Relaxed structures from a DFT study of an As vacancy near the interface of Al2O3 on cation-terminated In0.5Ga0.5As(001)

They can include metastable forms and reference structures, such as a clean host or a free molecule. Learned potentials proposed many of the starting structures, and made any amorphous part.

A periodic cell (Al58As47Ga28H2In28O98, charge +1), relaxed in HSE06:
261
Lattice="11.849 0 0 0 11.7451 0 0.4268 0.5867 31.418" pbc="T T T"
In 6.492 5.643 0.021
In 0.486 0.119 0.057
Ga 9.077 3.148 0.088
O 7.859 10.586 0.132
Ga 2.655 3.319 0.245
In 11.418 6.6 0.273
In 6.136 0.05 0.477
Ga 2.903 9.163 0.822
Ga 8.958 9.268 0.843
As 4.389 4.727 1.539
As 7.647 1.807 1.668
As 10.254 4.707 1.666
As 1.678 1.667 1.833
As 1.539 7.47 1.826
As 7.521 7.457 1.757
As 10.551 10.769 1.878
As 4.421 10.606 2.008
In 11.886 3.206 3.127
In 5.926 3.252 3.094
Ga 9.024 0.353 3.226
Ga 3.095 6.077 3.195
Ga 8.88 6.063 3.25
In 5.99 8.946 3.296
In 0.074 9.106 3.319
Ga 3.005 0.328 3.396
As 1.676 4.62 4.645
As 7.631 10.521 4.635
As 4.464 1.774 4.73
As 10.313 1.82 4.731
As 7.519 4.614 4.709
As 10.297 7.558 4.689
As 4.336 7.573 4.752
As 1.678 10.529 4.804
In 6.032 0.216 6.144
In 11.93 6.103 6.13
Ga 8.949 9.052 6.146
In 11.885 0.286 6.175
Ga 3.028 3.19 6.162
Ga 8.917 3.206 6.198
In 5.973 6.113 6.185
Ga 3.02 9.058 6.242
As 10.314 4.664 7.646
As 7.572 7.601 7.646
As 10.306 10.521 7.633
As 1.663 1.723 7.653
As 7.583 1.699 7.662
As 4.38 4.641 7.652
As 1.639 7.568 7.662
As 4.422 10.527 7.663
Ga 3.033 0.244 9.109
Ga 8.952 0.229 9.115
In 5.972 3.167 9.109
In 11.896 3.177 9.113
Ga 3.015 6.095 9.103
Ga 8.945 6.13 9.105
In 5.971 9.035 9.145
In 11.878 9.043 9.104
As 4.385 1.716 10.609
As 10.329 1.691 10.604
As 1.64 4.655 10.591
As 7.548 4.668 10.582
As 4.382 7.514 10.603
As 10.329 7.552 10.606
As 1.654 10.494 10.567
As 7.577 10.513 10.589
Ga 3.015 3.21 12.038
Ga 8.931 3.196 12.001
Ga 2.966 8.953 12.016
Ga 8.928 9.015 12.022
In 6.021 0.272 12.053
In 5.951 6.072 12.14
In 11.952 6.12 12.105
In 11.944 11.957 12.062
As 4.36 10.453 13.36
As 7.585 1.799 13.526
As 10.293 4.664 13.535
As 7.616 7.529 13.543
As 10.325 10.456 13.466
As 1.709 1.738 13.559
As 4.307 4.602 13.649
As 1.617 7.586 13.664
In 11.62 2.881 14.843
In 5.961 9.068 14.839
Ga 9.003 11.999 14.835
Ga 3.034 11.833 14.864
In 5.96 3.186 15.099
Ga 3 6.11 15.144
Ga 9.014 6.137 15.11
In 11.671 8.918 15.107
As 7.606 10.568 16.18
As 4.681 1.224 16.321
As 1.534 10.55 16.289
As 4.523 7.568 16.417
As 10.333 1.485 16.585
As 7.655 4.549 16.55
As 10.433 7.309 16.76
Ga 8.849 8.999 17.525
Ga 2.897 8.981 17.553
In 1.908 5.623 17.838
In 6.458 6.471 17.809
Ga 8.893 2.879 18.03
In 0.442 0.373 18.075
In 6.492 11.922 18.102
Ga 3.49 1.899 18.206
O 1.572 7.739 18.151
O 7.374 8.203 18.436
O 1.672 2.037 18.584
O 7.91 1.514 18.943
O 4.429 3.275 19.008
H 9.706 3.737 19.03
O 3.28 9.995 18.952
O 8.776 10.205 19.082
O 3.447 5.953 19.44
O 0.916 4.649 19.591
Al 0.872 8.248 19.643
O 4.113 0.833 19.651
O 5.94 10.531 19.713
Al 4.687 4.775 19.807
O 6.113 5.832 19.791
O 11.315 9.25 19.796
Al 7.293 9.363 19.789
Al 1.247 2.965 20.037
O 11.688 11.707 19.994
Al 10.18 10.672 20.138
Al 4.146 10.856 20.125
O 11.824 7.048 20.616
Al 4.453 2.274 20.743
Al 8.05 1.481 20.773
O 11.552 2.536 20.769
O 2.254 8.293 20.795
O 6.324 2.199 20.947
Al 3.151 6.82 20.938
O 9.624 0.542 21.105
O 2.662 2.952 21.113
Al 0.506 5.494 21.093
O 7.189 8.26 21.21
O 4.82 4.038 21.422
Al 6.247 6.726 21.351
Al 10.912 8.412 21.432
O 8.614 3.119 21.488
O 9.525 9.64 21.466
Al 11.482 0.87 21.633
O 3.261 10.607 21.745
Al 10.354 3.291 21.892
Al 6.8 3.691 21.944
O 2.159 5.651 21.876
O 4.587 6.941 21.917
O 7.416 11.937 21.955
O 11 4.935 22.113
O 4.383 1.133 22.225
O 6.989 5.461 22.349
Al 2.174 9.255 22.313
O 1.31 0.937 22.378
Al 3.08 4.128 22.448
O 9.842 7.427 22.479
Al 8.445 8.61 22.546
O 0.353 9.113 22.479
Al 6.063 1.072 22.672
Al 9.039 11.497 22.816
Al 2.903 12.042 22.853
O 10.91 11.468 23.015
O 11.072 2.338 23.202
O 6.59 2.702 23.385
Al 10.331 6.028 23.414
O 2.875 8.112 23.523
O 1.633 3.788 23.6
O 4.174 4.804 23.69
O 8.566 9.996 23.717
Al 1.112 2.081 23.776
Al 3.813 6.598 23.808
Al 11.875 10.276 23.802
O 8.907 1.193 23.947
O 7.591 7.722 23.862
Al 7.355 6.008 24.03
O 1.869 10.388 23.977
O 9.012 5.197 24.207
O 6.255 0.472 24.415
O 2.84 1.312 24.355
O 11.767 6.381 24.395
Al 7.411 1.788 24.626
Al 1.2 5.144 24.723
O 5.274 6.847 24.738
Al 10.364 1.717 24.895
Al 2.437 9.002 24.998
Al 8.192 8.969 25.136
O 12.136 1.489 25.214
Al 5.08 4.716 25.23
O 6.848 4.831 25.23
O 2.64 5.996 25.224
O 11.068 9.598 25.207
O 6.385 9.579 25.427
O 9.495 7.611 25.557
Al 8.591 4.177 25.706
Al 11.423 7.806 25.67
O 10.292 3.4 25.762
Al 3.731 1.511 25.886
Al 5.421 8.189 25.902
Al 6.124 11.256 25.9
O 4.657 3.081 25.951
O 7.89 2.562 26.07
O 1.28 8.354 26.129
O 3.747 8.812 26.132
O 9.789 0.542 26.281
O 1.067 4.352 26.303
O 4.62 11.867 26.555
O 8.635 9.746 26.705
Al 10.327 10.545 26.686
Al 0.772 1.095 26.831
O 4.556 5.405 26.887
Al 2.648 5.156 27.008
O 11.179 6.616 27.031
O 12.127 11.22 27.042
O 2.425 1.535 27.118
Al 11.454 3.71 27.09
Al 9.413 6.695 27.056
O 6.623 7.5 27.069
O 8.77 5.081 27.245
O 6.986 12.104 27.236
Al 8.506 1.322 27.385
Al 2.628 8.159 27.526
Al 4.878 3.713 27.717
O 11.581 2.112 27.861
O 1.953 6.52 27.948
Al 7.677 8.872 28.04
Al 5.635 6.369 28.102
O 3.129 3.865 28.195
O 10.865 9.489 28.201
O 4.211 7.632 28.315
O 6.298 4.655 28.438
Al 12.149 6.256 28.43
Al 5.443 12.186 28.371
O 4.931 2.156 28.473
O 8.829 2.717 28.529
O 8.9 7.497 28.472
O 6.114 9.729 28.453
O 2 9.581 28.631
Al 0.401 10.459 28.596
Al 8.035 4.26 28.711
O 11.788 4.543 28.678
Al 3.101 2.01 28.756
O 9.258 12.106 28.845
O 3.743 11.954 29.147
Al 10.601 1.443 29.226
Al 5.211 8.59 29.401
Al 10.032 8.511 29.455
O 8.49 9.546 29.508
O 6.157 7.117 29.746
O 11.484 7.226 29.672
Al 3.054 10.512 29.731
O 11.788 11.808 29.705
Al 8.084 11.193 29.784
O 6.533 12.072 29.847
O 1.734 2.172 29.911
Al 0.647 3.572 30.021
O 8.307 4.769 30.44
O 10.897 2.716 30.557
O 4.181 9.392 30.55
H 4.127 3.266 30.687
O 1.491 4.671 31.083
O 10.447 8.792 31.192
O 2.15 10.79 31.212

A periodic cell (Al58As47Ga28H2In28O98, net moment 1 μB), relaxed in HSE06:
261
Lattice="11.849 0 0 0 11.7451 0 0.4268 0.5867 31.418" pbc="T T T"
In 6.483 5.636 0.026
In 0.477 0.112 0.065
Ga 9.069 3.142 0.085
O 7.852 10.581 0.127
Ga 2.653 3.306 0.247
In 11.404 6.597 0.272
In 6.125 0.042 0.475
Ga 2.893 9.156 0.822
Ga 8.947 9.26 0.844
As 4.381 4.71 1.535
As 7.639 1.799 1.662
As 10.244 4.698 1.663
As 1.669 1.658 1.834
As 7.511 7.449 1.758
As 1.528 7.46 1.82
As 10.541 10.756 1.878
As 4.412 10.595 2.006
In 5.916 3.235 3.101
In 11.873 3.194 3.134
Ga 9.012 0.34 3.228
Ga 3.077 6.057 3.194
Ga 8.867 6.051 3.256
In 5.977 8.933 3.303
In 0.061 9.09 3.326
Ga 2.991 0.31 3.401
As 1.661 4.604 4.648
As 7.619 10.509 4.634
As 4.451 1.755 4.731
As 10.301 1.805 4.728
As 7.505 4.6 4.71
As 4.319 7.549 4.742
As 10.284 7.541 4.69
As 1.665 10.51 4.806
In 11.91 6.083 6.146
In 6.017 0.195 6.156
In 11.87 0.27 6.183
Ga 3.013 3.167 6.173
Ga 8.905 3.189 6.205
In 5.947 6.089 6.192
Ga 3.001 9.024 6.246
Ga 8.932 9.035 6.154
As 7.543 7.584 7.638
As 10.291 10.504 7.63
As 1.649 1.7 7.657
As 7.571 1.682 7.659
As 4.36 4.616 7.659
As 10.296 4.641 7.654
As 1.624 7.539 7.672
As 4.408 10.488 7.655
Ga 3.016 0.195 9.109
Ga 8.939 0.212 9.123
In 5.963 3.147 9.122
In 11.892 3.164 9.134
Ga 2.984 6.051 9.133
Ga 8.907 6.109 9.108
In 11.865 9.029 9.114
In 5.945 9.002 9.166
As 4.383 1.658 10.58
As 10.315 1.673 10.601
As 1.628 4.616 10.633
As 7.524 4.652 10.595
As 4.354 7.48 10.616
As 10.289 7.542 10.579
As 1.639 10.466 10.581
As 7.557 10.493 10.586
Ga 8.935 3.188 12.017
Ga 2.93 8.905 12.049
Ga 8.902 8.996 12.029
In 6.002 0.237 12.073
Ga 3.017 3.1 12.052
In 11.877 6.105 12.099
In 11.932 11.954 12.079
In 5.907 6.036 12.177
As 4.346 10.41 13.376
As 7.589 1.771 13.514
As 10.292 4.615 13.545
As 7.586 7.514 13.544
As 10.306 10.451 13.456
As 1.667 1.7 13.575
As 4.284 4.507 13.636
As 1.548 7.54 13.658
Ga 9.071 0.307 14.838
In 5.933 9.029 14.884
Ga 3.001 11.801 14.856
In 5.981 3.162 15.08
In 12.012 3.316 15.078
Ga 9.019 6.116 15.071
In 11.658 8.916 15.082
In 2.582 5.685 15.398
As 7.637 10.577 16.14
As 4.678 1.203 16.309
As 1.532 10.504 16.331
As 4.465 7.461 16.376
As 10.43 1.639 16.468
As 7.655 4.549 16.547
As 10.421 7.303 16.739
Ga 8.847 8.996 17.497
Ga 2.939 8.918 17.553
In 6.437 6.494 17.77
In 0.386 0.435 18.009
Ga 8.938 2.875 17.988
In 6.528 11.924 18.051
Ga 3.488 1.898 18.184
Ga 1.995 5.727 18.161
O 1.608 7.616 18.23
O 7.378 8.208 18.428
O 1.674 2.065 18.565
O 7.934 1.517 18.92
O 4.428 3.273 19.014
H 9.703 3.734 19.032
O 3.282 9.914 18.983
O 8.787 10.205 19.08
O 3.442 5.954 19.478
O 0.979 4.722 19.576
O 4.069 0.833 19.654
Al 0.887 8.256 19.665
O 5.941 10.55 19.695
Al 4.709 4.776 19.799
O 6.109 5.854 19.783
O 11.336 9.263 19.809
Al 7.29 9.378 19.762
Al 1.268 3.003 20.003
O 11.689 11.732 19.962
Al 10.192 10.687 20.116
Al 4.144 10.852 20.101
O 11.831 7.068 20.648
Al 8.063 1.494 20.742
Al 4.452 2.28 20.721
O 11.579 2.581 20.754
O 2.257 8.3 20.831
O 6.331 2.207 20.93
Al 3.168 6.844 20.977
O 9.642 0.571 21.097
O 2.663 2.982 21.105
Al 0.522 5.518 21.11
O 7.2 8.283 21.2
Al 6.262 6.743 21.337
O 4.833 4.049 21.419
Al 10.92 8.44 21.443
O 8.62 3.134 21.477
O 9.544 9.679 21.478
Al 11.498 0.885 21.595
O 3.269 10.625 21.75
Al 10.361 3.306 21.876
Al 6.81 3.702 21.926
O 2.172 5.669 21.9
O 4.609 6.959 21.934
O 7.433 11.95 21.935
O 11.006 4.951 22.109
O 4.393 1.166 22.218
O 7.004 5.474 22.337
Al 2.181 9.28 22.331
O 1.318 0.954 22.361
Al 3.095 4.136 22.448
O 9.843 7.45 22.48
Al 8.445 8.633 22.536
O 0.36 9.131 22.494
Al 6.078 1.09 22.642
Al 9.056 11.505 22.79
Al 2.917 12.074 22.829
O 10.926 11.494 23.01
O 11.08 2.363 23.193
O 6.604 2.716 23.369
Al 10.336 6.046 23.405
O 2.884 8.127 23.535
O 1.642 3.799 23.599
O 4.182 4.817 23.692
O 8.566 10.013 23.714
Al 1.108 2.093 23.759
Al 3.817 6.61 23.817
Al 11.879 10.299 23.806
O 8.917 1.199 23.933
O 7.591 7.735 23.853
Al 7.37 6.017 24.016
O 1.869 10.4 23.992
O 9.023 5.208 24.202
O 2.843 1.327 24.341
O 6.262 0.483 24.395
O 11.772 6.392 24.39
Al 7.421 1.794 24.604
Al 1.202 5.151 24.719
O 5.271 6.858 24.752
Al 10.37 1.723 24.878
Al 2.437 9.017 25.007
Al 8.193 8.98 25.126
O 12.14 1.493 25.202
Al 5.09 4.731 25.229
O 6.856 4.846 25.221
O 2.64 6.003 25.228
O 11.068 9.61 25.206
O 6.384 9.589 25.424
O 9.496 7.62 25.552
Al 8.595 4.183 25.698
Al 11.424 7.816 25.667
O 10.294 3.404 25.756
Al 3.733 1.523 25.872
O 4.662 3.093 25.944
Al 5.42 8.203 25.909
Al 6.127 11.272 25.88
O 7.891 2.567 26.053
O 1.279 8.36 26.133
O 3.745 8.825 26.143
O 9.791 0.548 26.273
O 1.065 4.358 26.299
O 4.623 11.878 26.538
O 8.634 9.752 26.698
Al 10.325 10.552 26.681
Al 0.775 1.1 26.819
O 4.557 5.411 26.887
Al 2.648 5.161 27.004
O 11.179 6.621 27.026
Al 9.414 6.702 27.049
O 12.129 11.226 27.039
O 2.428 1.542 27.107
Al 11.454 3.712 27.084
O 6.622 7.509 27.071
O 8.77 5.088 27.237
O 6.988 12.109 27.224
Al 8.506 1.33 27.373
Al 2.628 8.162 27.529
Al 4.877 3.717 27.712
O 11.582 2.113 27.852
O 1.951 6.521 27.947
Al 7.675 8.88 28.032
Al 5.634 6.374 28.102
O 3.129 3.868 28.188
O 10.865 9.493 28.194
O 4.209 7.632 28.316
O 6.297 4.659 28.433
Al 12.146 6.257 28.427
O 6.11 9.732 28.45
Al 5.445 12.188 28.36
O 4.931 2.158 28.463
O 8.818 2.724 28.514
O 8.899 7.502 28.465
O 2 9.583 28.631
Al 0.403 10.46 28.59
Al 3.1 2.012 28.75
Al 8.033 4.266 28.705
O 11.786 4.544 28.673
O 9.259 12.113 28.838
O 3.744 11.953 29.135
Al 10.612 1.435 29.221
Al 10.03 8.515 29.448
Al 5.212 8.592 29.402
O 8.491 9.555 29.496
O 6.156 7.119 29.746
O 11.482 7.23 29.667
Al 3.055 10.515 29.73
O 11.788 11.803 29.702
Al 8.085 11.2 29.78
O 6.532 12.076 29.838
O 1.726 2.166 29.895
Al 0.645 3.567 30.016
O 8.304 4.769 30.433
O 10.893 2.712 30.547
O 4.18 9.394 30.548
H 4.107 3.236 30.678
O 1.492 4.663 31.076
O 10.435 8.789 31.187
O 2.148 10.79 31.208

A periodic cell (Al58As47Ga28H2In28O98, net moment 1 μB), relaxed in HSE06:
261
Lattice="11.849 0 0 0 11.7451 0 0.4268 0.5867 31.418" pbc="T T T"
In 6.485 5.648 0.023
In 0.488 0.12 0.066
Ga 9.073 3.151 0.081
O 7.857 10.588 0.127
Ga 2.653 3.322 0.249
In 11.414 6.607 0.269
In 6.136 0.056 0.476
Ga 2.905 9.168 0.824
Ga 8.957 9.271 0.842
As 4.387 4.73 1.542
As 7.648 1.814 1.666
As 10.253 4.709 1.661
As 1.678 1.675 1.837
As 1.538 7.475 1.824
As 7.521 7.463 1.758
As 10.55 10.771 1.877
As 4.423 10.611 2.007
In 11.887 3.216 3.139
In 5.931 3.26 3.102
Ga 9.026 0.36 3.231
Ga 3.094 6.084 3.201
Ga 8.883 6.07 3.254
In 5.995 8.955 3.304
In 0.078 9.113 3.326
Ga 3.009 0.335 3.402
As 7.635 10.532 4.639
As 4.468 1.782 4.734
As 10.316 1.826 4.734
As 1.678 4.631 4.653
As 7.523 4.624 4.714
As 10.301 7.565 4.691
As 4.339 7.579 4.753
As 1.681 10.537 4.808
In 0.084 6.116 6.149
In 6.039 0.228 6.16
In 11.892 0.297 6.191
Ga 3.034 3.198 6.175
Ga 8.924 3.216 6.211
In 5.974 6.121 6.198
Ga 8.956 9.063 6.156
Ga 3.023 9.064 6.254
As 7.577 7.612 7.648
As 10.312 10.531 7.64
As 1.669 1.736 7.662
As 7.589 1.713 7.672
As 4.385 4.648 7.663
As 10.322 4.67 7.655
As 1.643 7.58 7.677
As 4.427 10.535 7.667
Ga 8.967 0.247 9.132
Ga 3.039 0.25 9.125
In 5.984 3.184 9.136
In 11.909 3.192 9.141
Ga 3.012 6.094 9.125
Ga 8.95 6.141 9.117
In 11.891 9.068 9.132
In 5.98 9.046 9.158
As 4.389 1.725 10.615
As 10.342 1.703 10.621
As 1.65 4.661 10.623
As 7.575 4.674 10.598
As 4.389 7.522 10.602
As 10.339 7.561 10.607
As 1.651 10.532 10.592
As 7.587 10.528 10.593
Ga 2.971 8.971 12.012
Ga 8.943 9.029 12.028
In 6.03 0.287 12.066
In 11.971 0.282 12.128
Ga 2.996 3.171 12.084
Ga 8.982 3.223 12.05
In 5.965 6.081 12.141
In 11.919 6.103 12.138
As 4.364 10.466 13.359
As 7.601 1.81 13.529
As 7.619 7.549 13.536
As 10.345 10.471 13.464
As 4.33 4.599 13.636
As 10.361 4.609 13.608
As 1.624 7.595 13.643
As 1.65 1.818 13.652
Ga 9.061 0.3 14.837
In 5.978 9.098 14.844
Ga 3.016 11.875 14.825
In 5.98 3.196 15.11
Ga 3.041 6.137 15.106
Ga 9.044 6.132 15.057
In 11.697 8.936 15.108
In 11.971 3.33 15.329
As 7.646 10.588 16.159
As 4.687 1.219 16.309
As 1.558 10.563 16.293
As 4.544 7.58 16.402
As 10.375 1.557 16.526
As 7.693 4.55 16.544
As 10.436 7.31 16.732
Ga 2.896 8.961 17.539
Ga 8.851 8.992 17.503
In 1.849 5.585 17.756
In 6.469 6.458 17.781
In 0.378 0.391 18.034
Ga 8.924 2.839 18.021
O 1.564 7.712 18.13
In 6.504 11.911 18.074
Ga 3.477 1.867 18.192
O 7.379 8.19 18.424
O 1.666 2.007 18.587
O 7.902 1.5 18.943
O 4.419 3.243 19.007
O 3.31 9.925 18.963
H 9.68 3.718 19.052
O 8.775 10.19 19.077
O 3.426 5.924 19.414
O 0.904 4.628 19.578
Al 0.859 8.219 19.618
O 4.089 0.809 19.65
O 5.947 10.528 19.707
Al 4.673 4.758 19.778
O 6.098 5.821 19.772
O 11.31 9.229 19.79
Al 7.29 9.351 19.77
Al 1.241 2.949 20.024
O 11.683 11.685 19.982
Al 10.177 10.654 20.122
Al 4.149 10.834 20.113
O 11.811 7.028 20.606
Al 4.438 2.258 20.726
Al 8.043 1.468 20.762
O 11.549 2.516 20.77
O 2.234 8.268 20.785
O 6.311 2.181 20.946
Al 3.142 6.798 20.903
O 9.619 0.531 21.101
O 2.651 2.938 21.11
Al 0.501 5.476 21.073
O 7.183 8.249 21.199
Al 6.234 6.715 21.327
O 4.814 4.03 21.405
Al 10.91 8.398 21.421
O 8.604 3.106 21.487
O 9.526 9.631 21.463
Al 11.482 0.843 21.604
O 3.255 10.592 21.741
Al 10.347 3.274 21.884
Al 6.785 3.683 21.928
O 2.153 5.639 21.864
O 4.572 6.933 21.899
O 7.413 11.931 21.956
O 10.996 4.92 22.101
O 4.373 1.126 22.221
O 6.981 5.455 22.334
Al 2.167 9.238 22.294
O 1.3 0.923 22.372
Al 3.077 4.119 22.432
O 9.836 7.416 22.473
Al 8.439 8.601 22.533
O 0.347 9.1 22.476
Al 6.055 1.072 22.656
Al 9.037 11.49 22.803
Al 2.895 12.031 22.843
O 10.907 11.465 23.01
O 11.065 2.347 23.212
O 6.582 2.702 23.377
Al 10.332 6.013 23.396
O 2.867 8.106 23.515
O 1.632 3.779 23.594
O 4.169 4.8 23.675
O 8.56 9.988 23.707
Al 1.098 2.075 23.761
Al 3.807 6.593 23.776
Al 11.871 10.269 23.792
O 8.905 1.183 23.944
O 7.585 7.715 23.856
Al 7.36 5.998 24.009
O 1.861 10.382 23.974
O 9.012 5.189 24.198
O 2.832 1.301 24.348
O 6.248 0.472 24.409
O 11.761 6.371 24.388
Al 7.408 1.785 24.609
Al 1.196 5.134 24.711
O 5.256 6.844 24.727
Al 10.36 1.717 24.888
Al 2.429 8.995 24.987
Al 8.187 8.965 25.125
O 12.131 1.488 25.21
Al 5.071 4.729 25.219
O 6.841 4.837 25.22
O 2.635 5.986 25.214
O 11.063 9.595 25.201
O 6.378 9.579 25.419
O 9.488 7.61 25.552
Al 8.582 4.175 25.701
Al 11.416 7.799 25.66
O 10.283 3.397 25.767
Al 3.727 1.513 25.872
O 4.646 3.089 25.942
Al 5.413 8.186 25.886
Al 6.122 11.258 25.892
O 7.881 2.559 26.056
O 1.273 8.348 26.122
O 3.739 8.81 26.127
O 9.786 0.541 26.281
O 1.059 4.349 26.297
O 4.62 11.872 26.55
O 8.628 9.745 26.694
Al 10.323 10.543 26.676
Al 0.771 1.092 26.822
O 4.548 5.41 26.881
Al 2.641 5.156 26.995
O 11.171 6.614 27.026
O 12.125 11.218 27.037
O 2.424 1.534 27.111
Al 11.45 3.705 27.086
Al 9.406 6.696 27.05
O 6.609 7.504 27.063
O 8.754 5.086 27.238
O 6.986 12.1 27.233
Al 8.501 1.328 27.38
Al 2.623 8.157 27.519
Al 4.869 3.717 27.707
O 11.581 2.107 27.858
O 1.946 6.518 27.94
Al 7.668 8.877 28.03
Al 5.623 6.373 28.099
O 3.121 3.865 28.186
O 10.86 9.49 28.194
O 4.2 7.633 28.317
O 6.284 4.661 28.436
Al 12.143 6.254 28.424
O 6.107 9.733 28.448
Al 5.442 12.188 28.364
O 4.928 2.16 28.465
O 8.8 2.724 28.519
O 8.892 7.501 28.465
O 1.998 9.58 28.629
Al 0.399 10.455 28.589
Al 3.098 2.011 28.748
Al 8.02 4.267 28.706
O 11.783 4.542 28.673
O 9.259 12.116 28.848
O 3.741 11.955 29.14
Al 10.619 1.427 29.228
Al 10.025 8.514 29.448
Al 5.206 8.593 29.398
O 8.485 9.553 29.495
O 6.153 7.122 29.742
O 11.478 7.227 29.666
Al 3.051 10.514 29.728
O 11.795 11.799 29.704
Al 8.082 11.199 29.78
O 6.529 12.076 29.843
O 1.731 2.17 29.904
Al 0.646 3.571 30.016
O 8.303 4.775 30.434
O 10.896 2.713 30.549
O 4.18 9.397 30.548
H 4.122 3.272 30.685
O 1.491 4.672 31.075
O 10.443 8.799 31.183
O 2.152 10.794 31.211
